Simulation summary

Within HSE06 hybrid DFT, monoclinic Ru2RhCo [P2/m] (remark: doubtful: it includes the strain energy of another functional's geometry) is found to have a formation energy of 0.39 eV/atom.
Within MACE-MPA-0 (machine-learned potential), tetragonal Ti2Pt2Cu2InAl [P-4m2] is found to have a formation energy of -0.59 eV/atom.
Within HSE06 hybrid DFT, triclinic CuHg2GaTeSe2S [P1] is found to have a formation energy of -0.42 eV/atom.
Within HSE06 hybrid DFT, WTlOI2Br2 [C2/m] (remark: doubtful: it includes the strain energy of another functional's geometry) is found to have a formation energy of -0.83 eV/atom.
orthorhombic Nb5Fe [Cmmm] was studied in HSE06 hybrid DFT, where its formation energy equals 0.20 eV/atom.
Ga5N2Sb3 [Imm2] was studied in rev-vdW-DF2 (remark: doubtful: it includes the strain energy of another functional's geometry), where its formation energy equals -0.08 eV/atom.
Within r2SCAN+rVV10, tetragonal TlIn3F4 [I4mm] is found to have a formation energy of -1.84 eV/atom.
hexagonal Hf2InN [P6_3/mmc] was studied in OFR2, where its formation energy equals -1.19 eV/atom.
Within r2SCAN meta-GGA, ScRhCuAl [F-43m] is found to have a formation energy of -0.73 eV/atom.
Within DFT-LDA, tetragonal In2SnS [I-42d] is found to have a formation energy of -0.24 eV/atom.
Within PET-OMat-S (machine-learned potential), trigonal Ti3MoC2As2 [P3m1] is found to have a formation energy of -0.76 eV/atom.
Within mBEEF, tetragonal ordered Ga0.5Al0.5Sb [P-4m2] is found to have a formation energy of -0.24 eV/atom.
Measurements on MgTe (wurtzite (B4), P63mc) find a formation enthalpy of -208 kJ/mol (298 K). rock-salt magnesium telluride was studied in MS-PBEl, where its formation energy equals -0.86 eV/atom.
rhombohedral Pb2MgSnTe4 [R3m] was studied in PET-MAD-S 1.6 (machine-learned potential), where its formation energy equals -0.57 eV/atom.
Within BEEF-vdW, NbSi2C3 [Imm2] is found to have a formation energy of 0.07 eV/atom.
Within MS-B86bl, LiTiPtTl [F-43m] is found to have a formation energy of -0.51 eV/atom.